Relaxed structures from a DFT study of C on O's site next to Mg on Hf's site in HfZrO4 (Pc); polar orthorhombic phase, Hf and Zr in alternate (001) planes, at a 3-fold site of O

They can include metastable forms, forms that only their symmetry keeps from distorting, and reference structures, such as a clean host or a free molecule. Many lattices were held, and may come from another functional. Learned potentials proposed many of the starting structures, and made any amorphous part.

A supercell with the defect (1 C, 15 Hf, 1 Mg, 63 O and 16 Zr atoms, charge -1, net moment 1 μB), relaxed in r2SCAN:
96
Lattice="10.5309 0 -0.0159 -0.0154 5.0511 10.1562 5.2654 -10.1022 -0.008" pbc="T T T"
Hf 5.44 -8.935 0.008
Hf 8.097 -6.217 0.02
Hf 5.46 -3.864 0.018
Hf 2.809 -1.18 0.001
Hf 8.078 -1.176 0.007
O 11.992 -5.228 1.231
O 6.675 -0.191 1.241
O 9.346 0.149 1.231
O 4.066 0.198 1.229
O 6.709 -5.25 1.301
O 4.069 -4.866 1.263
O 9.355 -4.854 1.255
O 1.437 -0.186 1.266
O 11.222 -7.93 1.586
O 13.875 -7.24 1.743
O 5.958 -7.931 1.822
O 8.64 -7.222 1.839
O 11.23 -2.859 1.761
O 3.331 -2.154 1.809
O 8.577 -2.181 1.823
O 5.955 -2.899 1.864
Zr 10.5 -6.266 2.479
Zr 5.087 -6.235 2.521
Zr 13.006 -3.833 2.529
Zr 10.362 -1.174 2.52
Zr 2.503 1.175 2.526
Zr 7.629 1.226 2.532
Zr 7.754 -3.886 2.564
Zr 5.114 -1.139 2.561
O 9.103 -5.07 3.82
O 11.719 -5.089 3.776
O 3.851 -4.835 3.818
O 1.18 -0.159 3.819
O 6.52 -0.194 3.819
O 3.787 0.126 3.769
O 9.094 0.218 3.8
O 6.434 -5.249 3.853
C 11.916 -7.575 4.18
O 10.519 -7.459 4.275
O 14.977 -7.283 4.318
O 12.42 -2.811 4.349
O 9.759 -2.223 4.311
O 7.246 -7.895 4.367
O 7.192 -2.906 4.401
O 4.549 -2.175 4.383
Hf 8.033 -1.138 5.044
Hf 7.949 -6.168 5.149
Hf 13.356 -6.179 5.088
Hf 10.672 -3.863 5.072
Hf 5.412 -3.844 5.085
Hf 2.796 -1.146 5.077
Hf 10.683 1.165 5.05
Mg 5.411 0.92 5.294
O 11.917 -5.25 6.312
O 9.279 -4.857 6.319
O 14.582 -4.857 6.339
O 11.906 -0.194 6.316
O 9.299 0.197 6.308
O 6.654 -5.223 6.366
O 6.681 -0.267 6.391
O 3.977 0.144 6.377
O 3.328 2.867 6.836
O 5.933 -2.901 6.924
O 11.196 -2.892 6.872
O 3.315 -2.197 6.884
O 8.582 -2.166 6.865
O 0.693 2.19 6.854
O 8.576 2.884 6.888
O 5.918 2.094 7.09
Zr 10.366 -6.282 7.591
Zr 15.615 -6.244 7.628
Zr 12.992 -3.875 7.589
Zr 7.733 -3.827 7.635
Zr 5.091 -1.171 7.623
Zr 10.343 -1.18 7.594
Zr 2.477 1.153 7.592
Zr 7.686 1.177 7.615
O 11.761 -5.285 8.863
O 6.47 -5.236 8.901
O 9.099 -4.893 8.862
O 14.371 -4.867 8.879
O 6.484 -0.212 8.943
O 11.747 -0.193 8.868
O 3.846 0.189 8.912
O 9.118 0.18 8.885
O 12.429 -2.866 9.363
O 4.537 -2.2 9.442
O 9.772 -2.213 9.383
O 1.902 2.197 9.41
O 9.799 2.854 9.429
O 7.182 -2.866 9.474
O 7.203 2.155 9.519
O 4.537 2.865 9.473
Hf 10.683 -3.915 10.061
Hf 13.336 -1.195 10.12
Hf 10.702 1.17 10.13

A supercell with the defect (1 C, 15 Hf, 1 Mg, 63 O and 16 Zr atoms, charge -1, net moment 1 μB), relaxed in HSE06:
96
Lattice="10.5309 0 -0.0159 -0.0154 5.0511 10.1562 5.2654 -10.1022 -0.008" pbc="T T T"
Hf 5.439 -8.93 0.017
Hf 8.095 -6.221 0.032
Hf 5.457 -3.857 0.034
Hf 2.809 -1.186 0.009
Hf 8.077 -1.181 0.017
O 12.003 -5.218 1.238
O 6.685 -0.181 1.246
O 9.363 0.13 1.233
O 4.078 0.185 1.235
O 6.723 -5.238 1.314
O 4.083 -4.882 1.272
O 9.368 -4.865 1.259
O 1.45 -0.174 1.272
O 11.24 -7.913 1.573
O 13.889 -7.258 1.733
O 11.242 -2.842 1.746
O 5.969 -7.914 1.808
O 8.654 -7.241 1.823
O 3.344 -2.176 1.792
O 8.588 -2.198 1.812
O 5.966 -2.885 1.856
Zr 10.502 -6.265 2.48
Zr 5.085 -6.238 2.532
Zr 13 -3.83 2.542
Zr 10.36 -1.179 2.53
Zr 2.498 1.177 2.533
Zr 7.627 1.226 2.537
Zr 7.751 -3.883 2.578
Zr 5.111 -1.141 2.57
O 9.076 -5.092 3.818
O 11.691 -5.071 3.769
O 3.829 -4.848 3.825
O 6.509 -0.189 3.822
O 1.16 -0.144 3.821
O 3.762 0.105 3.761
O 9.079 0.205 3.802
O 6.412 -5.236 3.863
C 11.927 -7.563 4.156
O 7.242 -7.882 4.347
O 10.542 -7.471 4.251
O 14.973 -7.292 4.305
O 12.409 -2.796 4.329
O 9.746 -2.237 4.295
O 7.181 -2.897 4.391
O 4.539 -2.186 4.366
Hf 13.359 -6.189 5.104
Hf 10.67 -3.856 5.082
Hf 5.406 -3.835 5.098
Hf 2.795 -1.15 5.086
Hf 8.027 -1.14 5.053
Hf 10.678 1.169 5.06
Hf 7.934 -6.168 5.162
Mg 5.421 0.934 5.315
O 11.931 -5.233 6.315
O 9.288 -4.868 6.322
O 11.916 -0.18 6.322
O 9.31 0.186 6.315
O 6.662 -5.208 6.379
O 14.594 -4.866 6.351
O 6.695 -0.255 6.408
O 3.985 0.133 6.385
O 0.707 2.211 6.838
O 3.342 2.851 6.822
O 5.945 -2.881 6.913
O 11.209 -2.874 6.857
O 3.327 -2.214 6.869
O 8.594 -2.181 6.853
O 8.593 2.868 6.876
O 5.943 2.121 7.077
Zr 10.361 -6.281 7.597
Zr 15.615 -6.244 7.637
Zr 12.99 -3.872 7.598
Zr 7.73 -3.821 7.644
Zr 5.086 -1.171 7.634
Zr 10.341 -1.182 7.603
Zr 2.474 1.155 7.599
Zr 7.685 1.181 7.632
O 11.743 -5.271 8.863
O 6.454 -5.222 8.906
O 9.084 -4.902 8.865
O 14.354 -4.881 8.882
O 11.729 -0.179 8.869
O 3.827 0.175 8.915
O 9.102 0.166 8.889
O 6.464 -0.196 8.952
O 12.419 -2.854 9.346
O 4.526 -2.212 9.426
O 9.763 -2.224 9.369
O 1.892 2.209 9.391
O 9.789 2.841 9.412
O 7.172 -2.853 9.458
O 7.193 2.164 9.509
O 4.528 2.853 9.453
Hf 10.679 -3.91 10.071
Hf 13.334 -1.204 10.132
Hf 10.701 1.176 10.138

A supercell with the defect (1 C, 15 Hf, 1 Mg, 63 O and 16 Zr atoms, charge -1, net moment 1 μB), relaxed in PBEsol:
96
Lattice="10.5309 0 -0.0159 -0.0154 5.0511 10.1562 5.2654 -10.1022 -0.008" pbc="T T T"
Hf 5.441 -8.937 0.007
Hf 8.098 -6.217 0.022
Hf 5.462 -3.863 0.019
Hf 2.809 -1.181 0.002
Hf 8.079 -1.175 0.009
O 11.994 -5.228 1.237
O 9.348 0.147 1.237
O 4.065 0.197 1.235
O 6.708 -5.248 1.31
O 4.068 -4.865 1.271
O 9.355 -4.852 1.261
O 1.437 -0.185 1.274
O 6.677 -0.186 1.25
O 11.22 -7.933 1.586
O 13.882 -7.243 1.738
O 5.962 -7.927 1.818
O 8.643 -7.225 1.835
O 11.235 -2.856 1.756
O 3.337 -2.158 1.808
O 8.583 -2.185 1.821
O 5.962 -2.892 1.861
Zr 10.502 -6.263 2.475
Zr 5.083 -6.232 2.519
Zr 13.003 -3.835 2.528
Zr 10.361 -1.173 2.518
Zr 2.5 1.176 2.524
Zr 7.623 1.237 2.538
Zr 7.752 -3.886 2.564
Zr 5.111 -1.134 2.557
O 9.099 -5.074 3.823
O 11.715 -5.087 3.781
O 3.849 -4.834 3.821
O 1.18 -0.162 3.823
O 6.521 -0.193 3.821
O 3.784 0.128 3.771
O 9.096 0.217 3.8
O 6.427 -5.249 3.858
C 11.897 -7.557 4.156
O 10.518 -7.458 4.267
O 14.97 -7.286 4.306
O 12.42 -2.815 4.345
O 9.759 -2.221 4.305
O 7.243 -7.896 4.361
O 7.192 -2.909 4.397
O 4.55 -2.169 4.376
Hf 8.036 -1.137 5.041
Hf 10.684 1.164 5.049
Hf 13.358 -6.182 5.084
Hf 10.668 -3.862 5.074
Hf 5.41 -3.84 5.084
Hf 2.796 -1.148 5.076
Hf 7.941 -6.166 5.152
Mg 5.415 0.916 5.299
O 11.913 -5.254 6.319
O 9.275 -4.86 6.327
O 14.578 -4.86 6.344
O 11.904 -0.194 6.324
O 9.298 0.195 6.314
O 6.649 -5.22 6.376
O 6.685 -0.273 6.405
O 3.974 0.141 6.388
O 0.697 2.195 6.85
O 3.33 2.861 6.834
O 5.935 -2.899 6.922
O 11.201 -2.89 6.871
O 3.32 -2.205 6.879
O 8.588 -2.173 6.86
O 8.583 2.878 6.882
O 5.926 2.103 7.086
Zr 10.359 -6.279 7.594
Zr 15.61 -6.244 7.626
Zr 12.988 -3.879 7.586
Zr 7.728 -3.828 7.635
Zr 5.088 -1.173 7.625
Zr 10.338 -1.18 7.594
Zr 2.472 1.151 7.593
Zr 7.685 1.176 7.616
O 11.76 -5.288 8.867
O 6.468 -5.239 8.906
O 9.096 -4.893 8.866
O 14.369 -4.867 8.881
O 6.482 -0.212 8.949
O 11.744 -0.195 8.871
O 3.845 0.19 8.916
O 9.117 0.179 8.887
O 12.429 -2.869 9.358
O 4.538 -2.199 9.436
O 9.772 -2.212 9.379
O 1.903 2.193 9.405
O 9.799 2.854 9.422
O 7.183 -2.868 9.468
O 7.205 2.152 9.514
O 4.537 2.867 9.467
Hf 10.684 -3.917 10.058
Hf 13.337 -1.197 10.118
Hf 10.702 1.17 10.128

A supercell with the defect (1 C, 15 Hf, 1 Mg, 63 O and 16 Zr atoms, charge -1, net moment 1 μB), relaxed in RPBE:
96
Lattice="10.5309 0 -0.0159 -0.0154 5.0511 10.1562 5.2654 -10.1022 -0.008" pbc="T T T"
Hf 5.442 -8.939 -0.001
Hf 8.101 -6.218 0.012
Hf 5.464 -3.868 0.005
Hf 8.08 -1.173 0
O 11.981 -5.236 1.23
O 6.662 -0.199 1.242
O 4.053 0.211 1.227
O 9.328 0.168 1.232
O 6.694 -5.261 1.295
O 4.054 -4.849 1.259
O 9.343 -4.843 1.257
O 1.423 -0.197 1.264
O 11.204 -7.94 1.594
O 5.951 -7.943 1.843
O 13.861 -7.225 1.766
O 11.221 -2.866 1.781
O 8.569 -2.171 1.843
O 3.322 -2.138 1.835
O 8.628 -7.208 1.864
O 5.948 -2.909 1.882
Zr 10.501 -6.268 2.479
Zr 5.084 -6.232 2.507
Zr 13.007 -3.835 2.518
Zr 10.357 -1.165 2.508
Zr 5.115 -1.137 2.548
Zr 2.508 1.171 2.518
Zr 7.612 1.235 2.536
Zr 7.754 -3.894 2.553
O 6.448 -5.271 3.841
O 11.738 -5.105 3.774
O 9.122 -5.048 3.816
O 3.865 -4.822 3.807
O 1.197 -0.177 3.81
O 6.528 -0.201 3.811
O 3.815 0.155 3.774
O 9.101 0.239 3.792
C 11.885 -7.576 4.182
O 10.487 -7.435 4.302
O 14.984 -7.272 4.324
O 9.784 -2.195 4.327
O 7.215 -2.929 4.413
O 12.444 -2.838 4.371
O 4.573 -2.152 4.399
O 1.998 2.182 4.394
Hf 8.037 -1.139 5.034
Hf 10.688 1.163 5.039
Hf 7.964 -6.176 5.136
Hf 13.348 -6.183 5.07
Hf 10.672 -3.863 5.064
Hf 5.416 -3.849 5.072
Hf 2.8 -1.143 5.066
Mg 5.397 0.902 5.265
O 11.901 -5.267 6.312
O 9.27 -4.851 6.318
O 14.566 -4.849 6.331
O 11.893 -0.21 6.314
O 9.284 0.208 6.305
O 6.644 -5.242 6.357
O 6.666 -0.279 6.381
O 3.965 0.156 6.376
O 5.921 -2.917 6.942
O 11.184 -2.907 6.895
O 3.305 -2.186 6.905
O 8.572 -2.159 6.882
O 0.681 2.175 6.874
O 3.32 2.872 6.857
O 8.563 2.889 6.897
O 5.905 2.079 7.103
Zr 10.367 -6.284 7.584
Zr 15.609 -6.243 7.614
Zr 12.989 -3.881 7.575
Zr 7.729 -3.836 7.621
Zr 5.088 -1.169 7.614
Zr 10.34 -1.177 7.584
Zr 2.472 1.148 7.585
Zr 7.684 1.169 7.6
O 6.482 -5.255 8.889
O 11.776 -5.304 8.855
O 9.109 -4.883 8.852
O 14.383 -4.851 8.869
O 6.498 -0.231 8.931
O 11.757 -0.21 8.861
O 3.859 0.204 8.904
O 9.13 0.196 8.875
O 12.449 -2.888 9.376
O 9.791 -2.193 9.396
O 1.922 2.174 9.428
O 9.817 2.874 9.44
O 7.203 -2.891 9.487
O 4.558 -2.177 9.461
O 7.224 2.134 9.529
O 4.557 2.887 9.492
Hf 10.686 -3.919 10.046
Hf 13.336 -1.194 10.111
Hf 10.702 1.168 10.123
Hf 2.793 3.873 10.149
